At the rev-vdW-DF2 level, rhombohedral ScGeSbSe4 [R3m, no. 160] ((0001) plane strained biaxially by +1.6%) shows an E(ε) − E(0) of 3.333 meV per atom and a half-trace of the in-plane stress tensor (compression negative) of 1.399 GPa. At the PET-MAD-S 1.6 (machine-learned potential) level, monoclinic NbAu6Ag [C2/m, no. 12] (-1.2% [001] uniaxial strain) shows an E(ε) − E(0) of 0.403 meV per atom and a uniaxial stress (tension positive) of -0.587 GPa. At the HSE06 level, L12 TiPd3 [Pm-3m] (+1.2% biaxial strain in the (111) plane) shows an E(ε) − E(0) of 5.025 meV per atom and a half-trace of the in-plane stress tensor (compression negative) of 4.391 GPa. At the rVV10 level, triclinic C6H4F8N2O6 [P-1, no. 2] ((100) plane strained biaxially by +1.6%) shows an E(ε) − E(0) of 0.512 meV per atom and a half-trace of the in-plane stress tensor (compression negative) of 0.410 GPa.